First-principles data

| Crystal | Case | Method | Remark | C_Q(¹⁷O) [MHz] | Quadrupolar asymmetry |
|---|---|---|---|---|---|
| a-InGaZnO4 at a low density of 5.53 g/cm³ | O atom (bonded to 1 In and 2 Ga; to 1 In, 2 Ga and 1 Zn without the defect; 2.85 Å from the defect) at an O vacancy (charge +2; the missing O was bonded to 2 In and 2 Ga; nearest metals In at 2.3 Å, Ga at 2.5 Å, In at 2.6 Å, Ga at 3.0 Å and Ga at 3.3 Å) | DFT (r2SCAN) | such values missed their lab check; a learned potential made the glass | 5.54 | 0.21 |